| Compound | Symmetry | Method | Electric field gradient Vzz at Zr [×10²¹ V/m²] | Asymmetry parameter of the electric field gradient at Zr | Magnitude of CQ(Zr) [MHz] | Highest Zr NQR frequency [MHz] | Electric field gradient Vzz at W [×10²¹ V/m²] | Asymmetry parameter of the electric field gradient at W |
|---|---|---|---|---|---|---|---|---|
| ZrV14W | Cmmm | r2SCAN | -5.49 | 0.67 | 23.4 | 6.53 | -9.12 | 0.75 |